| Crystal | Symmetry | System | Theory | Remark | Result |
|---|---|---|---|---|---|
| β-silicon nitride | #176 | substitutional titanium on the silicon site, charge -2, spin 1, about Cs symmetry, nucleus: Si with 4 N at 1.64 to 1.77 Å, 2.97 Å from the atom with the most spin, mean of 2 alike | r2SCAN on HSE06 geometries | - | ∫(ρ↑ − ρ↓) dV over the atom's Voronoi cell 0.050 electrons |
| normal In-O bond near the interface of a-Al$_{2}$O$_{3}$ on a-InGaZnO$_{4}$ | - | 3.3 Å into the amorphous InGaZnO4 from interface 2, total charge 0, reaction: In-O + H2O → In-OH + H-O | r2SCAN | one path at one site in one model; may include a change elsewhere in the stack; the products have a lower arrangement; not checked against measurements | reverse barrier 0.03 eV; ΔE$_{rxn}$ 0.53 eV |
| polar orthorhombic Hf$_{0.5}$Zr$_{0.5}$O$_{2}$ (space group Pca2_1) with 12.5% of the cations replaced by Lu and 12.5% by Nb | - | zero external stress, one special quasi-random Hf$_{12}$Zr$_{12}$Lu$_{4}$Nb$_{4}$O$_{64}$ cell, domain-wall-free switching with interchange of the spacer and polar layers | LDA | not checked against measurements | E$_{reversed}$ − E$_{initial}$ (dopants fixed in place) -4.3 meV per formula unit; ½ΔP on switching, c-axis component 57.0 μC/cm2 |
| InGaZnO$_{4}$ in a low-density amorphous state at 4.75 g/cm³ | - | In atom (bonded to 5 O at 2.10 to 2.15 Å), undefected host, quenched structure no. 7 | HSE06 on r2SCAN geometries | such values missed their lab check, which had only other elements; a learned potential made the glass | ¹¹⁵In NQCC (C_Q) 288 MHz |
| Cu(111) (clean surface) | - | HfCl4 adsorbed on a full inhibitor layer of (dimethylamino)dimethyl(octyl)silane (bound by SiMe2(nOct)(NMe2) → SiC12H28N* + ½ H2; 1.3 per nm²), simulation cell cross-section 1.48 nm² | r2SCAN+rVV10 | not checked against measurements | molecular adsorption energy (negative if bound) -0.43 eV |
| dissociative attachment (e + YS → Y + S⁻, gas phase) | - | - | B2GP-PLYP-D3(BJ)//ωB97X-D3(BJ) | not checked against measurements; an atom's spin-orbit lowering may be too small | minimum energy thermochemically required for the reaction at 0 K 3.42 eV |
| monoclinic hafnium oxide | #14 | oxygen-site vacancy complexed with substitutional tin on the hafnium site, O site surrounded by 3 Hf atoms averaging 2.08 Å away, m$_{tot}$(q = +2) = 0 μB, m$_{tot}$(q = +1) = 1 μB, q = +1 not in its ground-state configuration | r2SCAN | one charge is never the lowest (negative U); the host also self-traps holes; such energies were too low in their lab check | E$_{em}$ for hole capture at q = +1 (vertical, if radiative) 1.07 eV; vertical photoionisation energy for hole release from charge state +2 3.99 eV |
| NiAl | Pm-3m | under a constant hydrostatic pressure of 8 GPa, in tension along [100], other stresses relaxed, stress and strain counted from the hydrostatic state | r2SCAN | - | Cauchy stress at 15% tensile strain 10.5 GPa; Cauchy stress at 17.5% tensile strain 11.7 GPa; Cauchy stress at 20% tensile strain 12.8 GPa; Cauchy stress at 22.5% tensile strain 14.0 GPa; Cauchy stress at 25% tensile strain 16.2 GPa; Cauchy stress at 27.5% tensile strain 18.9 GPa |